Simulation summary

Y substituting for Al paired with O substituting for N at the 180° domain wall on (10-10) in wurtzite AlN, zigzag IDB* with a defect of charge +1 per 93 Å² of wall, located at (0.333, 0.667, 0) and (-0.333, 0.333, 0) in non-polar parent coordinates | r2SCAN+rVV10 | shortest bond of O (in its preferred domain) 1.89 Å | Bader charge of O (in its preferred domain) -1.73 e
hydroxylated α-Al2O3(0001), with 5.1 terminal OH and 5.1 bridging OH per nm², reaction O-H* + Hf(NEtMe)4 → O-Hf(NEtMe)3* + HNEtMe (first ligand exchange), 1.37 nm² cell | ωB97M-V//r2SCAN+rVV10 (remark: r2SCAN+rVV10 missed its lab check on barriers; no saddle was found; the barrier from the intact adsorbed state is unknown) | overall barrier (largest rise from any state to a later one, desorption included) 0.58 eV
4H-silicon carbide, Ca incorporated on the C sublattice, 4H polytype, hexagonal (h) C site, charge -1, 1 unpaired electron, Ca relaxed off the site, no free-carrier scattering, 1e20 defects/cm³, 300 K, relaxation-time approximation | r2SCAN + T-matrix and Boltzmann transport (remark: this method missed its lab check on dopants that give free carriers; the defect's scattering is probably a little low; leaves out scattering by the defect's spin or reorientation; rough, as an atom is too loosely held to be harmonic; its structure depends on the supercell's size) | phonon frequency (below which 50% of the heat is carried) 2.6 THz | phonon mean free path (below which 50% of the heat is carried) 1000 nm
HfO2 (polar orthorhombic Pca2₁) doped with Sr on 6.25% of the cation sublattice and charge-balanced by vacancies on 3.12% of O sites, stress-free, one Hf30Sr2O62 SQS, monodomain, 1 = long axis, 3 = polarization direction with fluorite as the nonpolar reference | r2SCAN (remark: not checked against measurements) | piezoelectric constant d33 -1.7 pm/V | piezoelectric constant d31 -2.9 pm/V | piezoelectric constant d32 -3.0 pm/V | piezoelectric constant d15 -5.2 pm/V | piezoelectric constant d24 4.9 pm/V | piezoelectric constant d33,f of a clamped film (along c) -3.47 pm/V
gaseous WO2Cl2⁺, doublet, cation of: dichlorodioxotungsten | ωB97X-D3(BJ) | shortest W-O distance (center to ligand) 1.671 Å | longest W-O distance (center to ligand) 1.815 Å | W-Cl distance (center to ligand) 2.184 Å | Cl-W-Cl angle 114 degrees | smallest Cl-W-O angle 110 degrees | largest Cl-W-O angle 112 degrees
amorphous mixed oxide of indium, gallium and zinc in the atomic proportions 3:1:2, In atom (neighbours O at 2.14, 2.15, 2.20, 2.25 and 2.26 Å; H at 1.78 Å; nearest metal Zn at 3.00 Å; 1.78 Å from the defect) at interstitial H (charge -1; as H on metal; nearest metals In at 1.8 Å, Ga at 2.2 Å, Zn at 2.3 Å, In at 3.1 Å and In at 3.3 Å) | r2SCAN (remark: such values missed their lab check, which had only other elements; a learned potential made the glass; usually not the lowest form at this charge) | quadrupole coupling C_Q of ¹¹⁵In -234 MHz | field-gradient asymmetry η 0.63
electron-induced heterolytic cleavage BClI → BI⁺ + Cl⁻ in the gas phase | B2GP-PLYP-D3(BJ)//ωB97X-D3(BJ) (remark: not checked against measurements) | thermochemical threshold energy at 0 K 9.32 eV
Sc-doped wurtzite GaN with Sc on 50% of cation sites, confined to alternate (0001) planes, fully relaxed Ga24Sc24N48 supercell | r2SCAN (remark: not checked against measurements) | static permittivity perpendicular to c (at fixed strain) 11.78 | static permittivity along c (at fixed strain) 13.27
hydroxylated MgO(111), with 13.1 bridging OH per nm², reaction O-H* + Hf(NMe2)4 → O-Hf(NMe2)3* + HNMe2 (first ligand exchange), 0.91 nm² cell | rev-vdW-DF2//r2SCAN+rVV10 (remark: not checked against measurements; includes a rearrangement after desorption) | desorption energy of the gaseous product -0.06 eV
B + Cs system (two neutral atoms in free space), positive sign corresponds to δ+ on Cs, lowest electronic state obtained | scalar-relativistic r2SCAN | dipole moment (0.6 Å apart) 0.51 D | dipole moment (0.7 Å apart) -1.99 D | dipole moment (0.8 Å apart) -0.19 D | dipole moment (0.9 Å apart) 0.39 D | dipole moment (1 Å apart) 4.01 D | dipole moment (1.1 Å apart) 4.98 D
hydrogen at the coincidence-lattice interface between Ru(0001) and the N-terminated (000-1) face of wurtzite-structure AlN, one solute atom per 0.76 nm², with AlN strained 0.5% and 0.5% to fit a 4:3 surface-cell match at 30° rotation | r2SCAN (remark: this method missed its lab check; an idealized interface, with no sites tried inside the AlN; includes a transfer of charge that parted faces wouldn't have) | Rice-Wang change in the work of separation per solute atom (negative if embrittling) (solute on the AlN fracture surface) -2.69 eV | change in the work of separation per area (solute on the AlN fracture surface) -0.57 J/m²
SiCl3I adsorbed on Si-terminated Mo3Si(110) | detailed balance with unit sticking on r2SCAN+rVV10//rev-vdW-DF2 (remark: the same calculation in rev-vdW-DF2 missed its lab check on binding energies; an adsorbed state has a lower form, perhaps behind a barrier) | log10 of the desorption rate constant in s⁻¹ (200 °C) 9.4 | log10 of the desorption rate constant in s⁻¹ (300 °C) 10.6 | log10 of the desorption rate constant in s⁻¹ (400 °C) 11.4
hexagonal pentatitanium trisilicide (No. 193), vacancy-mediated migration of Au, on the Ti sublattice, in a pair with one Ti vacancy | optB86b-vdW on r2SCAN geometries (remark: not checked against measurements; activation energies built on it missed their lab check) | migration barrier (along [001]) 2.64 eV | upper bound on the migration barrier (in all three dimensions) 3.15 eV | top of the highest hop in which the guest moves (above the lowest guest-vacancy pair) 1.14 eV
gaseous TaI4, name: tantalum tetraiodide | r2SCAN-D4//ωB97X-D3(BJ) (remark: not checked against measurements) | vertical ionization energy 6.53 eV | adiabatic ionization energy 6.55 eV | adiabatic electron affinity 2.37 eV
wurtzite AlN with 4.17% Be and 4.17% Hf on the cation sublattice, zero stress, one Al44Be2Hf2N48 special quasirandom structure (SQS), single-domain | r2SCAN+rVV10 (remark: not checked against measurements) | elastic constant C11 388 GPa | elastic constant C12 140 GPa | elastic constant C13 114 GPa | elastic constant C33 354 GPa | elastic constant C44 117 GPa
amorphous In-Ga-Zn oxide (In:Ga:Zn = 2:2:1), In atom (bonded to 6 O; 2.75 Å from the defect) at interstitial H (charge +1; as a hydroxyl; nearest metals In at 2.5 Å, In at 2.7 Å, In at 2.7 Å, In at 2.7 Å and Zn at 2.7 Å) | r2SCAN (remark: not checked against measurements; a learned potential made the glass; includes a lasting rearrangement of the glass; without the cell's charged background, about 0.2 eV higher per unit of positive charge; with the core hole its sign may differ) | initial-state In 1s binding-energy shift (relative to its element's mean in the defect-free film) -0.05 eV | initial-state In 1s binding-energy shift (relative to the same atom without the defect) 0.12 eV
diamond cubic Si (Fd-3m), interstitial H, charge 0, spin 1/2, about D3d symmetry, nucleus: Si with 4 Si at 2.35 to 2.36 Å, 4.15 Å from the atom with the most spin, mean of 6 alike | PBEsol on HSE06 geometries (remark: this charge is never the stable one; probably depends on the cell's size; the isotropic part lacks core polarization) | isotropic ²⁹Si hyperfine coupling a -6.65 MHz | axial ²⁹Si hyperfine coupling b (A∥ = a + 2b) -0.07 MHz
Cl interstitial in amorphous In-Ga-O (In:Ga = 1:1), at a site where it rests at charge -1 as a chloride ion, with Cl bonded to Ga at 2.40 Å, Ga at 2.57 Å, In at 2.60 Å, Fermi level at the conduction band minimum, against ½Cl2 | HISS (remark: a learned potential made the glass; not checked against measurements; one site in one model) | formation energy (charge -1) -1.11 eV
wurtzite Al0.67Sc0.33N(0001) capacitor with short-circuited Mo(110) electrodes, 8 cation planes thick, ordered alloy with zigzag chains of the rarer cation, bcc Mo strained to fit the film, abrupt single-domain model, with 2/3 N added for each outermost cation at its top interface, polarized toward the top interface | r2SCAN+rVV10 (remark: not checked against measurements; includes any change in the interface's reconstruction) | energy change from the stoichiometric interface (relative to N2 at 0 K, uncorrected) -2.04 eV per N added
bare Cu(111) versus hydroxylated hexagonal La2O3(0001), with 10.0 OH per nm², initial uptake of HfCl4 with no inhibitor, at 10 Pa precursor | transition-state theory on rev-vdW-DF2//r2SCAN+rVV10 (no better than guessing on published processes) (remark: this method missed its lab check on sticking probabilities; first steps on ideal surfaces, not a film's selectivity; the limits are for a further step that takes 1 s or no time; the slab has a lower form; this approach missed its lab check on selectivity; uptake on La2O3 may be too high) | lower limit of log10 of the uptake rate on Cu(111) over that on La2O3 (150 °C) -8.8 | lower limit of log10 of the uptake rate on Cu(111) over that on La2O3 (250 °C) -10.2 | lower limit of log10 of the uptake rate on Cu(111) over that on La2O3 (350 °C) -11.1 | upper limit of log10 of the uptake rate on Cu(111) over that on La2O3 (150 °C) 0.0 | upper limit of log10 of the uptake rate on Cu(111) over that on La2O3 (250 °C) 0.0 | upper limit of log10 of the uptake rate on Cu(111) over that on La2O3 (350 °C) -0.1
the gas-phase reaction SnH3(CF3) → SnH2(CF3) + H | a collision-limit estimate on PBE0-D3(BJ) (remark: not checked against measurements) | log10 of an upper bound on the high-pressure rate constant in s⁻¹ (200 °C) -16.6 | log10 of an upper bound on the high-pressure rate constant in s⁻¹ (300 °C) -10.7 | log10 of an upper bound on the high-pressure rate constant in s⁻¹ (400 °C) -6.6
wurtzite aluminum nitride (No. 186), Ga incorporated on the Al sublattice neighboring O incorporated on the N sublattice, ground-state configuration in each charge state | HSE06 (remark: not checked against measurements) | change in formation energy at a hydrostatic volume change of -1.5% (charge +1, Fermi level at the valence band top) 27 meV | change in formation energy at a hydrostatic volume change of +1.5% (charge +1, Fermi level at the valence band top) -26 meV | change in formation energy at -2% biaxial strain in the (001) plane (charge +1, Fermi level at the valence band top) -138 meV | change in formation energy at +2% biaxial strain in the (001) plane (charge +1, Fermi level at the valence band top) 133 meV | change in formation energy at -1% strain under uniaxial stress along [100] in the most favourable orientation (charge +1, Fermi level at the valence band top) -32 meV | change in formation energy at +1% strain under uniaxial stress along [100] in the most favourable orientation (charge +1, Fermi level at the valence band top) 25 meV
amorphous InGaO_x (In/Ga = 3/1), In atom (bonded to 6 O at 2.09 to 2.30 Å), sample 1, generated by quenching, no defect introduced | HSE06 on r2SCAN geometries (remark: such values missed their lab check, which had only other elements; a learned potential made the glass) | quadrupole coupling C_Q of ¹¹⁵In 128 MHz
the reaction MoH2(EtCp)* → MoH2* + (EtCp)* on Mo(110) | rev-vdW-DF2 (remark: this method missed its lab check; a much lower path may exist; DFT didn't follow the whole path) | activation barrier from the adsorbed reactant 1.51 eV
amorphous In-Ga-Zn oxide (In:Ga:Zn = 1:2:1), O atom (bonded to 1 In and 2 Ga at 1.84 to 2.13 Å), defect-free, quenched sample 2 | r2SCAN with semicore states (remark: such values missed their lab check; a learned potential made the glass) | quadrupole coupling C_Q of ¹⁷O 4.36 MHz
InGaZnO4 in a low-density amorphous state at 5.24 g/cm³, O atom (bonded to 1 In, 1 Ga and 1 Zn; 3.28 Å from the defect) at an O vacancy holding one H (charge -1; as H on metal; the missing O was bonded to 1 In, 1 Ga and 1 Zn; nearest metals Zn at 1.5 Å, Ga at 1.9 Å, In at 2.2 Å, Zn at 2.7 Å and In at 3.1 Å) | LAK on r2SCAN geometries (remark: such values missed their lab check; a learned potential made the glass; metals trap two of the electrons, and in HSE06 such forms are almost never as stable as charge +1) | quadrupole coupling C_Q of ¹⁷O 4.57 MHz
monoclinic hafnium oxide, C interstitial, M_tot = 1 μ_B at q = +3, M_tot = 0 μ_B at q = +2, metastable state at q = +2 | HSE06 (remark: one charge is never the lowest (negative U); such energies were too low in their lab check) | vertical emission energy if radiative (electron capture at charge +3) 1.49 eV | vertical photoionization energy (electron release from charge +2) 5.21 eV
hexagonal LaNiP (No. 194), cell and coordinates from the r²SCAN meta-GGA | HSE06 + Boltzmann transport with a constant mean free path (remark: not checked against measurements) | transverse orbital magnetoresistance Δρ/ρ (averaged over three axes, with field times mean free path at 100 T nm) 1.6 % | transverse orbital magnetoresistance Δρ/ρ (averaged over three axes, with field times mean free path at 1000 T nm) 41 % | longitudinal orbital magnetoresistance Δρ/ρ (averaged over three axes, with field times mean free path at 100 T nm) 0.075 % | longitudinal orbital magnetoresistance Δρ/ρ (averaged over three axes, with field times mean free path at 1000 T nm) 1.4 %
TiO2:Si (rutile, 4 Si_Ti in 8 f.u.), single quasirandom supercell with Cm symmetry at zero stress, a ≤ b along the ideal rutile axes | LDA (remark: not checked against measurements) | lattice constant a 4.368 Å | lattice constant b 4.368 Å | lattice constant c 2.803 Å | volume per formula unit 26.74 Å³ | largest deviation of a cell angle from 90° 0.3 degrees
wurtzite AlN doped with 25% B on the cation sites, with the dopants aligned in continuous columns along the c axis, fully relaxed Al36B12N48 supercell | HSE06 | longitudinal sound speed along c at open circuit 11.07 km/s
the reaction CH3N(CH2)CHCHN(CH2)CH3* → CH3N(CH2)CHCN(CH2)CH3* + H* on Ni-terminated δ-Ni2Si(100) (axes b < a < c) | rev-vdW-DF2 (remark: not checked against measurements) | reaction energy (each species adsorbed separately) 0.94 eV
gaseous TaO(OMe)2, name: dimethoxooxotantalum | ωB97X-D3(BJ) | shortest Ta-O distance (center to ligand) 1.725 Å | longest Ta-O distance (center to ligand) 1.895 Å | smallest O-Ta-O angle 115 degrees | largest O-Ta-O angle 123 degrees